Computed values

## clean (111) surface of copper, surface Cu atom (bonded to 9 Cu, and to Cl of the adsorbate; 0.1 Å above the adsorbate-free surface's top heavy atom) beside intact adsorbed HfCp2Cl2, at a coverage of 1.14/nm²
PBEsol ΔSCF on r2SCAN+rVV10 geometries results
remark: its lab check passed, but had no case like this
Fermi-referenced Cu 2p3/2 XPS binding energy calibrated to a single measured peak: 932.55 eV
Cu 2p3/2 binding energy shift relative to the substrate peak: -0.26 eV